Calculated properties

Calculations on a S monovacancy ($\mathrm{V_{S}}$) in Nb$_3$SBr$_7$ (No. 156) with r2SCAN+rVV10 with HSE06 band edges yield a number of unpaired electrons per defect of charge +1 of 1 and a number of unpaired electrons per defect of charge 0 of 0.00.
Calculations on F on S's site in AgInS2 (Pna21) (site 4a at 0.09 0.13 0.38) with HSE yield a (+/0) defect level above the top of the valence band of 1.58 eV and a (+/0) defect level below the bottom of the conduction band of 0.02 eV.